Simulation summary

tetragonal FePt(100) deposited on hexagonal InN(10$\bar{1}$0) by r2SCAN+rVV10 -> shortest interfacial contact distance 2.09 Å, interfacial dipole shift 0.09 eV
TiNi$_3$ in contact with Ga$_2$AsSb(110) by DFT-r2SCAN -> areal energy density of the interface 1.23 J m⁻²
Fmmm Cs2P3(111) on P6322 BaAl2O4(0001) by r2SCAN+rVV10 with HSE06 band edges -> valence band step from the substrate to the film 3.38 eV, conduction band step from the substrate to the film -0.87 eV
monoclinic As$_2$Se$_3$(010) deposited on γ-Sr$_2$GeSe$_4$(100) by r2SCAN+rVV10 -> work of interfacial separation 0.42 J m⁻², shortest interfacial contact distance 3.13 Å, interfacial dipole shift 0.37 eV
chalcopyrite-type ZnSnSb$_2$(100) deposited on rhombohedral CuFeO$_2$(01$\bar{1}$2) by r2SCAN+rVV10 -> work of interfacial separation 0.35 J m⁻², shortest interfacial contact distance 2.77 Å, interfacial dipole shift -0.50 eV
C in place of Si at the interface of CoSi2(110) on Si(110), 1.59×10¹⁴ per cm² by DFT-HSE06 (remark: another sort of site lies lower; a lone dopant may differ; an idealized interface; the same calculation in r2SCAN failed its lab check) -> electron Schottky barrier height 0.47 eV, Schottky barrier height for holes 0.68 eV
orthorhombic Gd$_3$GaO$_6$(110) deposited on monoclinic Ta$_2$O$_5$(100) by r2SCAN+rVV10 -> work of interfacial separation 1.15 J m⁻², shortest interfacial contact distance 2.01 Å, interfacial dipole shift -1.44 eV
Rh host with V solute at T = 800 K by DFT-r2SCAN -> Gibbs free energy of grain boundary segregation -0.220 eV, segregation energy at the most favourable site -0.268 eV, solute misfit volume -0.962 Å3